DFT results

crystal  symmetry  theory  result
silver monoxide  P4₂/mmc  PBE  electronic density of states near the Fermi level (within about 0.2 eV) 0.451 states/eV per atom; average vF 3.528 10⁵ m/s
GaP₃Sc₂  P6̄m2  LDA  electronic density of states near the Fermi level (within about 0.2 eV) 0.245 states/eV per atom